Simulation summary

formula; symmetry; system; theory; remark; surface energy γ [J m⁻²]
PbAl2TiO6; C2/c; (001) surface, 8.3 Å film; HSEsol+SOC; doubtful: it includes the strain energy of another functional's geometry; 1.09
trigonal La₂Pd₄InAl(101̄0) surface; P3̄m1, No. 164; 3.9 Å thick film; r2SCAN; -; 1.38
tetragonal LaZr₈(001) surface; I4/mmm, No. 139; 9.0 Å thick film; r2SCAN+SOC; -; 1.36
tetragonal BaMnPF(100) surface; P4/nmm, No. 129; 7.9 Å thick film; LDA; doubtful: it includes the strain energy of another functional's geometry; 0.62
orthorhombic Cu₂O(100) surface; Cmcm, No. 63; 11.0 Å thick film; r2SCAN; -; 0.49
hexagonal LaScNiP₂(101̄0) surface; P6₃mc, No. 186; 13.8 Å thick film; r2SCAN+rVV10; doubtful: it includes the strain energy of another functional's geometry; 2.05
monoclinic Ni₄Au₂Si₇(001) surface; C2/m, No. 12; 14.9 Å thick film; PBEsol; -; 2.02
tetragonal MnGe₄Se₅(110) surface; I4, No. 79; 12.3 Å thick film; LDA; doubtful: it includes the strain energy of another functional's geometry; 0.44
orthorhombic La₃AuAg₃(100) surface; Imm2, No. 44; 5.6 Å thick film; vdW-DF-cx; doubtful: it includes the strain energy of another functional's geometry; 1.22
monoclinic RbCrCl₃(110) surface; C2/c, No. 15; 12.0 Å thick film; r2SCAN+rVV10; not the ground state; 0.20
CsPb2Cl5; Immm; (100) surface, 6.5 Å film; PBEsol; -; 0.22
tetragonal LaSc₂Al₃(110) surface; P4/mmm, No. 123; 9.8 Å thick film; r2SCAN; -; 1.07